Computed values

| Compound | System | Theory | Remark | Result |
|---|---|---|---|---|
| normally bonded Si-N pair near the polar-face 4H-SiC/nitrided SiO₂ interface | 1.2 Å into the 4H-SiC from interface 2, the C face, (000-1), of 4H-SiC against nitrided SiO2, total charge 0, reaction: Si-N + H2 → Si-H + H-N | HISS + transition-state theory with a kT/h prefactor | one path at one site in one model; not checked against measurements | log10 of the zero-point-corrected forward rate per second (at 125 °C) -11.2; log10 of the zero-point-corrected forward rate per second (at 400 °C) -1.1; log10 of the zero-point-corrected reverse rate per second (at 125 °C) 2.9; log10 of the zero-point-corrected reverse rate per second (at 400 °C) 7.2 |
| non-defective Si-O bond near the interface of a nitrided SiO₂ layer on Si(001) | 0.9 Å into the amorphous SiO2 from interface 1, total charge 0, reaction: among the atoms of Si-O + H2O, a step that breaks O-H and forms Si-O and O-H | RPBE + transition-state theory with a kT/h prefactor | one path at one site in one model; a more direct path may be much lower; a higher saddle may be missing; the reactants have a lower arrangement; not checked against measurements | log10 of the zero-point-corrected forward rate per second (at 125 °C) -13.2; log10 of the zero-point-corrected forward rate per second (at 400 °C) -2.3 |